First-principles data

When a nanosheet of Ga₃Se₂S (space group #8) (2 layers) is calculated with HSE06@PBE, the CBM depth below vacuum is 3.62 eV.

When a neutral vacant C site (site 4 of 5) in W₄MoC₅ (space group #8) (30-atom cell) is calculated with DFT-r2SCAN, the density of states within about 0.4 eV of the Fermi energy is 0.227 states/eV per atom.

When a neutral vacant Ga site in GaAlO₃ (space group #155) (40-atom cell) is calculated with DFT (LDA), the net spin magnetization integrated over the cell is 3 μ_B and the largest on-site spin moment is 0.282 μ_B.

We ran r2SCAN+rVV10 on the (101̄0) lonsdaleite Ge surface (3.5 Å film, hydrogen-capped) and found that its CBM depth below vacuum is 3.27 eV.

When a substitutional Mn impurity at the Zn site (next to 3 Se and 1 Te) in Zn₂HgSeTe₂ (space group #156) (1 in 8) is calculated with PBE0, the theoretical largest Eg near the Fermi energy is 1.448 eV and the theoretical energy of the lowest unoccupied state relative to the highest occupied state is 1.448 eV.

When a substitutional Zn impurity at the Cu site in CuGaPCl (space group #24) (25% Zn) is calculated with DFT-PBEsol, the a is 5.493 Å, the b lattice parameter is 5.642 Å, the cell length c is 10.86 Å, the ⟨dNN⟩ (dopant site, 2-fold coordination) is 2.292 Å and the lattice volume change on a per-atom basis is 4.111 %.

We ran r2SCAN+D4 on a neutral vacant Te site (site 1 of 3) in a sheet of Sb₄SeTe₅ (20-atom cell, from the pure elements) (remark: doubtful: it includes the strain energy of another functional's geometry) and found that its ΔEf is 1.63 eV.

When Pt (space group #225) is calculated with RPBE, the density of states within about 0.4 eV of the Fermi energy is 1.468 states/eV per atom.